Calculated properties

La2Pd6SiB (R-3m) by r²SCAN => ρλ along the worst axis 25.5 ×10⁻¹⁶ Ω m²
intermetallic Pd6PtIn (C2/m) by r²SCAN => ρλ along the worst axis 15.0 ×10⁻¹⁶ Ω m²
PdTe2 (palladium ditelluride) (Pnnm) by r2SCAN+rVV10 => ρλ along the worst axis 23.7 ×10⁻¹⁶ Ω m²
LaRh2GeSi (I4mm) by r²SCAN => ρλ along the worst axis 21.8 ×10⁻¹⁶ Ω m²
intermetallic Sr3Pd3Zn (C2/m) by r²SCAN => ρλ along the worst axis 36.7 ×10⁻¹⁶ Ω m²
Zr4CuAu (P4/mmm) by r²SCAN => ρλ along the worst axis 26.7 ×10⁻¹⁶ Ω m²
Sc3RuRh2Ge3 (scandium ruthenium rhodium germanide) (Amm2) by r²SCAN => ρλ along the worst axis 101 ×10⁻¹⁶ Ω m²
Fe3Ta2S8 (iron tantalum sulfide) (Pbam) by r²SCAN => ρλ along the worst axis 925 ×10⁻¹⁶ Ω m², transport spin polarization -100 %
intermetallic YAu (Pnma) by r²SCAN => ρλ along the worst axis 21.9 ×10⁻¹⁶ Ω m²
Ag6GeO4(SeO4) (I41/amd) by r²SCAN => ρλ along the worst axis 784 ×10⁻¹⁶ Ω m²
intermetallic Ti5WAl4 (P4/mmm) by r²SCAN => ρλ along the worst axis 267 ×10⁻¹⁶ Ω m²
Ti4WIr3 (I4/mmm) by r²SCAN => ρλ along the worst axis 25.7 ×10⁻¹⁶ Ω m²